Simulation summary

Q: What does r2SCAN+rVV10 give for a surface Mo atom (bonded to 10 Mo, and to Cl of the adsorbate; level with the adsorbate-free surface's top heavy atom; one of 7 alike) beside reacted SiCl4 (split into ClSi (on Mo) and 3 × Cl (on Mo)) on pristine Mo(110) (coverage 0.89 × 10¹⁴ cm⁻²) (remark: other products may be lower)?
A: The shortest bond length Mo-Mo is 2.57 Å, the longest bond length Mo-Mo is 3.17 Å and the bond length Mo-Cl (to the adsorbate) is 2.57 Å.